Simulation summary

ZrW2CrMo2N6 (space group P312)
functional: DFT (PBEsol)
remark: doubtful: the cell and its end members may not have kept one structure
ZrW₂Mo₃N₆–ZrW₂Cr₃N₆ mixing energy (P312 endmembers as reference): 13.37 meV/atom